With optB88-vdW//r2SCAN+rVV10, we obtain for the reaction MoOF4 → MoOF3* + F* at a full inhibitor layer of acetic acid (bound by AcOH + NH2* → C2H3O2* + NH3; 4.3 per nm²) on amorphous Si3N4 with 4.3 NH2 and 4.3 NH per 100 Å² of surface (A = 1.16 nm² per cell) (remark: not checked against measurements; from a constrained structure, not a true saddle; its edge-sharing tetrahedra may be unusually reactive; one patch of a glass that a learned potential made; the slab has a lower form; the true top may be higher) a transition-state energy (relative to the separated reactants) of -0.11 eV, an activation barrier (from the adsorbed state) of 1.18 eV and a shift of the transition-state energy by the inhibitor (inhibited less uninhibited surface, each at its best site) of 0.32 eV.
With rev-vdW-DF2 on r2SCAN+rVV10 geometries, we obtain for the reaction Si-N + NH3 → Si-NH2 + H-N of one molecule with one Si-N bond in amorphous SiCN:H dielectric whose H atomic fraction is 39% (represented by Si36N22C28H54) (single reaction site chosen for low E_product, 1.79 Å bond, first shell of attacked Si: 4 N, of leaving N: 3 Si, θ at N = 112° and 127° relative to the bond) (remark: barely checked against measurements; the glass is a bond-switching model; probably about 0.2 eV too low, to judge by coupled cluster on molecules) a transition-state energy (relative to the free gas and the empty glass) of 3.06 eV and an activation barrier (from the molecule's lowest state beside the bond) of 3.44 eV.
With r2SCAN+rVV10, we obtain for the reaction Si-OH + HF → Si-F + H2O of one molecule with one Si-OH bond in amorphous SiO2 with one OH group to six Si (modelled as Si36O75H6) (at one 1.62 Å bond picked for a low transition state, with the attacked Si bonded to 4 O, and the leaving O to 1 H and 1 Si at an angle of 122° to the bond) (remark: barely checked against measurements; the glass is a bond-switching model; probably about 0.2 eV too low, to judge by coupled cluster on molecules; the highest of 2 saddles; counted from a lower form of the glass) a transition-state energy (relative to the free gas and the empty glass) of 0.36 eV.
With optB88-vdW//r2SCAN+rVV10, we obtain for the reaction RuCp2 → C10H9Ru* + H* (by C-H scission; RuCp2 = bis(cyclopentadienyl)ruthenium) at a full inhibitor layer of butylphosphonic acid (bound by BuPO3H2 → PC4H10O3* + ½ H2; 5.4 per nm²) on clean Cu(111) surface (A = 1.48 nm² per cell) (remark: not checked against measurements; a surface atom is drawn up, over an unknown barrier; an inhibitor lifts off the surface, over an unknown barrier; from a constrained structure, not a true saddle; includes a rearrangement of the surface; the inhibitors move aside, over an unknown barrier) a transition-state energy (relative to the separated reactants) of 3.11 eV, an activation barrier (from the adsorbed state) of 3.69 eV and a shift of the transition-state energy by the inhibitor (inhibited less uninhibited surface, each at its best site) of 2.71 eV.
Calculations on the reaction H2 → H* + H* on clean W(110) surface (A = 1.13 nm² per cell) with rev-vdW-DF2//r2SCAN+rVV10 (remark: r2SCAN+rVV10 missed its lab check on barriers) yield a transition-state energy (relative to the separated reactants) of -0.38 eV.
With PBE0-D3(BJ) on r2SCAN+rVV10 geometries, we obtain for the reaction P=O + NH3 → P(NH2)-OH of one molecule with one P=O bond in P-doped amorphous SiO2 (PSG) with eight Si atoms for every P atom (simulation cell Si32P4O74) (at one 1.45 Å bond picked for a low transition state and for a low product, with the attacked P bonded to 4 O, and the double bond's O to 1 P) (remark: barely checked against measurements; the glass is a bond-switching model; probably about 0.2 eV too low, to judge by coupled cluster on molecules) a transition-state energy (relative to the free gas and the empty glass) of 1.28 eV.
Calculations on the reaction O-[C3H9Si]* + GaMe3 → O-GaMe2* + [C3H9Si]Me (GaMe3 = trimethylgallium) at a full inhibitor layer of (dimethylamino)trimethylsilane (bound by SiMe3(NMe2) + H* → SiC3H9* + C2H7N; 2.7 per nm²), less one molecule per cell, on OH-terminated amorphous Al2O3 (7.2 OH nm⁻²) (A = 1.11 nm² per cell) with HSE06-D3(BJ)//r2SCAN+rVV10 (remark: not checked against measurements; an unconfirmed saddle; one patch of a glass that a learned potential made; the slab has a lower form) yield a transition-state energy (relative to the separated reactants) of 0.99 eV and an activation barrier (from the adsorbed state) of 2.30 eV.
Calculations on the reaction Ru(C6H6)(chd) → Ru(C6H6)* + chd (Ru(C6H6)(chd) = (benzene)(1,3-cyclohexadiene)ruthenium) at a full inhibitor layer of bis(dimethylamino)dimethylsilane (bound by SiMe2(NMe2)2 + H* → SiC4H12N* + C2H7N; 2.1 per nm²) on OH-terminated amorphous SiO2 (4.1 OH nm⁻²) (A = 1.45 nm² per cell) with HSE06-D3(BJ)//r2SCAN+rVV10 (remark: not checked against measurements; from a constrained structure, not a true saddle; includes a rearrangement of the surface; one patch of a glass that a learned potential made; the constraint may raise the top; the products lie above the transition state; the slab has a lower form) yield a transition-state energy (relative to the separated reactants) of 2.97 eV and a shift of the transition-state energy by the inhibitor (inhibited less uninhibited surface, each at its best site) of 2.25 eV.
Calculations on the reaction WCl5 → WCl4* + Cl* on bare Co(0001) (0.84 nm² cell) with optB88-vdW//r2SCAN+rVV10 (remark: r2SCAN+rVV10 missed its lab check on barriers) yield a transition-state energy (relative to the separated reactants) of -3.59 eV.
With optB88-vdW//r2SCAN+rVV10, we obtain for the reaction Hf(NMe2)4 → C8H23HfN4* + H* (by C-H scission; Hf(NMe2)4 = tetrakis(dimethylamido)hafnium) at a full inhibitor layer of butanethiol (bound by BuSH → C4H9S* + ½ H2; 5.7 per nm²) on bare Ru(0001) (1.57 nm² cell) (remark: not checked against measurements; a surface atom is drawn up, over an unknown barrier; from a constrained structure, not a true saddle) a transition-state energy (relative to the separated reactants) of 4.19 eV, an activation barrier (from the adsorbed state) of 4.95 eV and a shift of the transition-state energy by the inhibitor (inhibited less uninhibited surface, each at its best site) of 6.92 eV.
With HSE06-D3(BJ)//r2SCAN+rVV10, we obtain for the reaction O-[C3H9Si]* + Hf(NMe2)4 → O-Hf(NMe2)3* + [C3H9Si]NMe2 (Hf(NMe2)4 = tetrakis(dimethylamido)hafnium) at a full inhibitor layer of (dimethylamino)trimethylsilane (bound by SiMe3(NMe2) + H* → SiC3H9* + C2H7N; 3.4 per nm²), less one molecule per cell, on OH-terminated amorphous InGaZnO4 (6.9 OH nm⁻²) (A = 1.16 nm² per cell) (remark: not checked against measurements; one patch of a glass that a learned potential made; the slab has a lower form) a transition-state energy (relative to the separated reactants) of 1.90 eV, an activation barrier (from the adsorbed state) of 2.78 eV, a reaction energy (from the separated reactants to the adsorbed products) of 1.35 eV and a reaction energy (from the separated reactants to the separated products) of -0.03 eV.
Calculations on the reaction O-[C3H9Si]* + HfCp2Me2 → O-Hf(C5H5)2Me* + [C3H9Si]Me (HfCp2Me2 = bis(cyclopentadienyl)dimethylhafnium) at a full inhibitor layer of (dimethylamino)trimethylsilane (bound by SiMe3(NMe2) + H* → SiC3H9* + C2H7N; 2.5 per nm²) on OH-terminated amorphous HfO2 (6.7 OH nm⁻²) (A = 1.19 nm² per cell) with r2SCAN+rVV10 (remark: not checked against measurements; from a constrained structure, not a true saddle; one patch of a glass that a learned potential made) yield a transition-state energy (relative to the separated reactants) of 3.09 eV and an activation barrier (from the adsorbed state) of 3.85 eV.
Calculations on the reaction B-N + H2 → B-H + H-N of one molecule with one B-N bond in sp²-hybridized amorphous BN (local geometry of one site picked for low-energy transition and final states: 1.51 Å bond from the attacked B (3 N ligands) to the leaving N (bound to 3 B, angles to the bond 105° and 135°)) with r2SCAN on r2SCAN+rVV10 geometries (remark: barely checked against measurements; the glass is a bond-switching model; probably about 0.2 eV too low, to judge by coupled cluster on molecules; the highest of 3 saddles) yield a transition-state energy (relative to the free gas and the empty glass) of 1.21 eV and an activation barrier (from the molecule's lowest state beside the bond) of 1.00 eV.
Calculations on the reaction N-H* + MoO2Br2 → N-MoO2Br* + HBr on AlN(0001) with 0.75 ML NH2 + 0.25 ML NH3 on the surface Al atoms (A = 1.00 nm² per cell) with optB88-vdW//r2SCAN+rVV10 (remark: r2SCAN+rVV10 missed its lab check on barriers; the polar slab has an unscreened field) yield a transition-state energy (relative to the separated reactants) of -0.17 eV.
Calculations on the reaction MoO2Cl2 → MoO2Cl* + Cl* at a full inhibitor layer of aniline (bound by aniline → C6H6N* + ½ H2; 2.6 per nm²) on clean Mo(110) surface (A = 1.54 nm² per cell) with r2SCAN+rVV10 (remark: not checked against measurements; the top may be a constrained point on the way into the layer) yield a transition-state energy (relative to the separated reactants) of -0.21 eV.
Calculations on the reaction C=C + HF → C(F)-CH of one molecule with one C=C bond in a-C:H with a hydrogen content of 36 at.% (simulation cell C96H54) (at one 1.34 Å bond picked as typical, with the attacked C bonded to 3 C, and the double bond's other C to 1 H and 2 C at angles of 118° and 118° to the bond) with r2SCAN on r2SCAN+rVV10 geometries (remark: barely checked against measurements; the glass is a bond-switching model; probably about 0.2 eV too low, to judge by coupled cluster on molecules) yield a transition-state energy (relative to the free gas and the empty glass) of 1.97 eV and an activation barrier (from the molecule's lowest state beside the bond) of 0.80 eV.
With optB88-vdW//r2SCAN+rVV10, we obtain for the reaction Hf(NMe2)4 → Hf(NMe2)3* + NMe2* (Hf(NMe2)4 = tetrakis(dimethylamido)hafnium) at a full inhibitor layer of acetic acid (bound by AcOH + OH* → C2H3O2* + H2O; 4.1 per nm²) on amorphous MoO3 with 4.1 × 10¹⁴ OH/cm² (model of Mo native oxide) (A = 1.46 nm² per cell) (remark: not checked against measurements; a lower path may exist; a structure isn't fully relaxed; from a constrained structure, not a true saddle; one patch of a glass that a learned potential made; other bonds change too; the reference layer relaxed to a lower form) a transition-state energy (relative to the separated reactants) of -1.19 eV and a shift of the transition-state energy by the inhibitor (inhibited less uninhibited surface, each at its best site) of 0.18 eV.
With PBE0-D3(BJ) on r2SCAN+rVV10 geometries, we obtain for the reaction Si-O + HBr → Si-Br + H-O of one molecule with one Si-O bond in amorphous organosilicate dielectric (SiCOH) with a CH2 bridge fraction of 0.25 (model composition Si32C16O48H32) (attack at the Si of one SiO3C1 unit, 1.64 Å bond picked for low saddle-point energy, leaving O shared by 2 Si with a bridging angle of 135°) (remark: barely checked against measurements; the glass is a bond-switching model; probably about 0.2 eV too low, to judge by coupled cluster on molecules) a transition-state energy (relative to the free gas and the empty glass) of 0.93 eV and an activation barrier (from the molecule's lowest state beside the bond) of 1.08 eV.
Calculations on the reaction HfCl4 → HfCl3* + Cl* at a full inhibitor layer of butanal (bound by butanal → C4H7O* + ½ H2; 5.6 per nm²) on bare (100) face of TiN (A = 1.78 nm² per cell) with optB88-vdW//r2SCAN+rVV10 (remark: not checked against measurements; an unconfirmed saddle; other bonds change too) yield a transition-state energy (relative to the separated reactants) of -0.53 eV, an activation barrier (from the adsorbed state) of 0.05 eV and a shift of the transition-state energy by the inhibitor (inhibited less uninhibited surface, each at its best site) of 1.31 eV.
Calculations on the reaction Si-O + HF → Si-F + H-O of one molecule with one Si-O bond in organosilica glass (SiCOH) with Si:CH3 = 3:2 (model composition Si27C18O45H54) (a single typical 1.63 Å bond between the attacked Si (bound to 3 O, 1 C) and the leaving O (bound to 2 Si, bond angle 148°)) with r2SCAN+rVV10 (remark: barely checked against measurements; the glass is a bond-switching model; probably about 0.2 eV too low, to judge by coupled cluster on molecules; the highest of 2 saddles) yield a transition-state energy (relative to the free gas and the empty glass) of 0.88 eV and an activation barrier (from the molecule's lowest state beside the bond) of 0.66 eV.
Calculations on the reaction HfCp(OMe)3 → Hf(C5H5)(OMe)2* + OMe* (HfCp(OMe)3 = (cyclopentadienyl)trimethoxohafnium) on OH-terminated amorphous Ta2O5 (4.7 OH nm⁻²) (A = 1.27 nm² per cell) with HSE06-D3(BJ)//r2SCAN+rVV10 (remark: r2SCAN+rVV10 missed its lab check on barriers; crowded by its periodic images; one patch of a glass that a learned potential made; the saddle may be that of another motion; the slab has a lower form) yield a transition-state energy (relative to the separated reactants) of -1.71 eV.
With r2SCAN+rVV10, we obtain for the reaction Si-N + H2 → Si-H + H-N of one molecule with one Si-N bond in amorphous silicon nitride with 20 at.% incorporated H (SiN:H, simulated as Si44N62H26) (arithmetic mean across 3 typical bonds) (remark: barely checked against measurements; the glass is a bond-switching model; probably about 0.2 eV too low, to judge by coupled cluster on molecules; at some sites the attacked bond doesn't fully break) a transition-state energy (relative to the free gas and the empty glass) of 2.51 eV and an activation barrier (from the molecule's lowest state beside the bond) of 2.32 eV.
With RPBE//r2SCAN+rVV10, we obtain for the reaction H2O(g) → OH* + H* (dissociative adsorption) at the two atoms of one dimer (bare Ge and bare Ge) on bare Si(001)-2×1 surface (A = 2.36 nm² per surface cell) (remark: r2SCAN+rVV10 missed its lab check on barriers) a transition-state energy (relative to the separated reactants) of 0.68 eV and a reverse barrier of 1.36 eV.
With r2SCAN+rVV10, we obtain for the reaction P=O + HF → P(F)-OH of one molecule with one P=O bond in BPSG with an atomic ratio B:P:Si = 3:2:14 (modeled as Si28B6P4O75) (at one 1.46 Å bond picked for a low transition state and for a low product, with the attacked P bonded to 4 O, and the double bond's O to 1 P) (remark: barely checked against measurements; the glass is a bond-switching model; other bonds change too; probably about 0.2 eV too low, to judge by coupled cluster on molecules; the highest of 2 saddles) a transition-state energy (relative to the free gas and the empty glass) of -0.03 eV and an activation barrier (from the molecule's lowest state beside the bond) of 0.53 eV.